When TiRh₅ (space group Cmmm) (at p = 15 GPa) is calculated with HSE06 hybrid DFT, the volume is 13.0 Å³ per atom. When BaSr₂Ca₂Te₅ (space group C2/m) is calculated with DFT (PBEsol), the mean distance from Ca to its 6 nearest neighbours is 3.211 Å and the mean distance from Sr to its 6 nearest neighbours is 3.294 Å. When Na₂HgSe₂ (space group I4/mmm) is calculated with HSE06 hybrid DFT, the volume is 30.0 Å³ per atom. We ran DFT (PBEsol) on SrZrP₂O₈ (space group C2/m) (remark: without LO-TO splitting) and found that its highest zone-center phonon frequency is 1181 cm⁻¹.